DFT results

In5Ga2Sn5 (C2/m) by r²SCAN -> density of states at the Fermi level with spin-orbit coupling 0.46 per eV per atom
PdPtAl (Pnma) by r²SCAN -> average net Bader charge per Pd atom -0.80 e, average net Bader charge per Pt atom -1.28 e, average net Bader charge per Al atom 2.08 e